* triclinic TaGa2O5 in P-1: r2SCAN crystal density 7.08 g/cc, decomposition energy (negative if stable) 33 meV/atom, atomisation energy per atom 5.90 eV per atom
* monoclinic In3CuTe5 in Cc: r2SCAN+rVV10 crystal density 5.85 g/cc, decomposition energy (negative if stable) -2 meV/atom, atomisation energy per atom 3.12 eV per atom; vs observed: In3CuTe5 (sphalerite, F-43m): density 5.94 g/cm³ (directly measured, not X-ray)
* monoclinic Pd2CoCa2Si in C2/m: PBEsol crystal density 6.29 g/cc, decomposition energy (negative if stable) 100 meV/atom, DOS(EF) 0.47 per eV per atom
* monoclinic ZrMgAs2Se6 in C2/m: r2SCAN+rVV10 crystal density 5.15 g/cc, decomposition energy (negative if stable) 43 meV/atom, atomisation energy per atom 3.81 eV per atom
* VMo2Cr in F-43m: r2SCAN crystal density 8.59 g/cc, decomposition energy (negative if stable) 103 meV/atom, atomisation energy per atom 4.85 eV per atom, DOS(EF) 0.51 per eV per atom
* trigonal Nb2Zn2Se5 in P-3m1: r2SCAN+rVV10 crystal density 6.64 g/cc, decomposition energy (negative if stable) 187 meV/atom, atomisation energy per atom 4.14 eV per atom, DOS(EF) 0.20 per eV per atom
* ZrWTe4 in P-1: r2SCAN+rVV10 crystal density 7.43 g/cc, decomposition energy (negative if stable) 10 meV/atom, atomisation energy per atom 4.64 eV per atom, DOS(EF) 0.15 per eV per atom
* orthorhombic Pd2S in Pmma: r2SCAN+rVV10 crystal density 8.32 g/cc, decomposition energy (negative if stable) 53 meV/atom, atomisation energy per atom 4.28 eV per atom, DOS(EF) 0.19 per eV per atom
* tetragonal HfScSi in I4/mmm: r2SCAN crystal density 7.38 g/cc, decomposition energy (negative if stable) 148 meV/atom, atomisation energy per atom 5.63 eV per atom, DOS(EF) 0.68 per eV per atom
* orthorhombic Nb2HfO7 in Ima2: r2SCAN+rVV10 crystal density 6.47 g/cc, decomposition energy (negative if stable) 42 meV/atom, atomisation energy per atom 7.19 eV per atom
* tetragonal Au2FeZr5 in P4mm: r2SCAN crystal density 9.41 g/cc, decomposition energy (negative if stable) 56 meV/atom, atomisation energy per atom 5.32 eV per atom, DOS(EF) 0.54 per eV per atom
* trigonal TaGaPtTe5 in P31m: r2SCAN+rVV10 crystal density 8.17 g/cc, decomposition energy (negative if stable) 52 meV/atom, atomisation energy per atom 4.13 eV per atom, DOS(EF) 0.17 per eV per atom